First-principles data

## NiFeBi<sub>2</sub>O<sub>6</sub> (space group R3, rhombohedral)
DFT (PBEsol) results
density of electronic states g(E) within roughly 0.2 eV on either side of the Fermi level: 0.487 states/eV per atom
spin polarization near E<sub>F</sub>: -96.90 %
maximum local spin moment: 1.969 μ_B

## Sn<sub>2</sub>Cu<sub>3</sub>In<sub>2</sub>Pd (space group Pm, monoclinic)
DFT (PBE) results
density of electronic states g(E) within roughly 0.2 eV on either side of the Fermi level: 0.329 states/eV per atom

## NiRuZrSi<sub>2</sub> (space group I-4m2, tetragonal)
r2SCAN meta-GGA results
density of electronic states g(E) within roughly 0.2 eV on either side of the Fermi level: 0.447 states/eV per atom

## NiGeSe<sub>2</sub> (space group P4mm, tetragonal)
DFT (PBE) results
remark: doubtful
density of electronic states g(E) within roughly 0.2 eV on either side of the Fermi level: 0.351 states/eV per atom

## Zr<sub>2</sub>HfN<sub>3</sub> (space group Immm, orthorhombic), biaxially strained by +2% in the (100) plane
DFT (PBEsol) results
density of electronic states g(E) within roughly 0.2 eV on either side of the Fermi level: 0.325 states/eV per atom
strain energy: 15.14 meV/atom
average in-plane stress (tensile positive): 9.898 GPa

## In<sub>2</sub>B<sub>2</sub>P<sub>3</sub>As (space group Pmm2, orthorhombic)
DFT-LDA results
density of electronic states g(E) within roughly 0.2 eV on either side of the Fermi level: 0.081 states/eV per atom

## AgAl3 (space group P4/mmm)
PW91 results
density of electronic states g(E) within roughly 0.2 eV on either side of the Fermi level: 0.362 states/eV per atom

## InAuO (space group Cmme), at 6 GPa
DFT (PBE) results
density of electronic states g(E) within roughly 0.2 eV on either side of the Fermi level: 0.120 states/eV per atom

## GeSi4C (space group Imm2), -1% uniaxial strain along [001]
DFT-LDA results
density of electronic states g(E) within roughly 0.2 eV on either side of the Fermi level: 0.045 states/eV per atom
strain energy: 0.771 meV/atom
σ (uniaxial, tension positive): -1.473 GPa

## InAgCs<sub>2</sub>Br<sub>6</sub> (space group P4/mmm, tetragonal)
optB88-vdW results
density of electronic states g(E) within roughly 0.2 eV on either side of the Fermi level: 0.123 states/eV per atom

## ordered Ta<sub>0.4</sub>Nb<sub>0.6</sub>C (space group P-6m2, hexagonal), constrained to the Ta<sub>2</sub>Nb<sub>3</sub>N<sub>5</sub> lattice
optB86b-vdW results
density of electronic states g(E) within roughly 0.2 eV on either side of the Fermi level: 0.735 states/eV per atom

## Re<sub>3</sub>B (space group Cmcm, orthorhombic)
DFT (PBE) results
density of electronic states g(E) within roughly 0.2 eV on either side of the Fermi level: 0.548 states/eV per atom

## TiYO<sub>3</sub> (space group P6<sub>3</sub>/mmc, hexagonal), constrained to the YScO<sub>3</sub> lattice
r2SCAN meta-GGA results
density of electronic states g(E) within roughly 0.2 eV on either side of the Fermi level: 0.502 states/eV per atom
spin polarization near E<sub>F</sub>: 56.54 %
maximum local spin moment: 0.203 μ_B
measured: unstrained TiYO3 (Pnma): ordered moment = 0.77 μB (powder, for Ti, low temperature, neutron diffraction)

## Sn<sub>2</sub>NiCu<sub>5</sub> (space group Pm, monoclinic), ε_[001] = +0.8%, uniaxial
DFT (PBEsol) results
density of electronic states g(E) within roughly 0.2 eV on either side of the Fermi level: 0.346 states/eV per atom
strain energy: 0.340 meV/atom
σ (uniaxial, tension positive): 1.004 GPa

## ordered Hf<sub>0.5</sub>Zr<sub>0.5</sub> (space group P-6m2, hexagonal), 3 GPa
r2SCAN+SOC results
density of electronic states g(E) within roughly 0.2 eV on either side of the Fermi level: 0.744 states/eV per atom
mean Fermi velocity ⟨v<sub>F</sub>⟩: 3.569 10⁵ m/s

## MnZrSr<sub>2</sub>O<sub>6</sub> (space group P4/mmm, tetragonal)
PW91 results
remark: not the ground state; doubtful
density of electronic states g(E) within roughly 0.2 eV on either side of the Fermi level: 0.204 states/eV per atom
spin polarization near E<sub>F</sub>: 56.88 %